{"compound": "lone Nb adatom at a square-microfaceted A step on Pd(111)", "method": "PBEsol", "remark": "the same calculation in r2SCAN+rVV10 missed its lab check on metal adatoms; one such structure, met by chance", "adsorption energy relative to the gas-phase atom after incorporation into or restructuring of the surface [eV]": -9.314}
{"compound": "lone W adatom on 3% biaxially compressed Au(111)", "method": "r2SCAN+rVV10", "remark": "this method missed its lab check on metal adatoms; a lower site may have been missed; one such structure, met by chance", "adsorption energy relative to the gas-phase atom after incorporation into or restructuring of the surface [eV]": -5.214}